First-principles data

Task: estimate the rigid-ion Morse (force field) result for cuprite Cu2O (+3% (001) biaxial strain).
Answer: lowest optical phonon at the zone centre (negative if imaginary) -66.44 cm⁻¹

Q: What does DFT-PBE give for LuYTa2O8 [C2] (on the lattice of ScYTa2O8)?
A: The lowest optical phonon at the zone centre (negative if imaginary) is 107.7 cm⁻¹.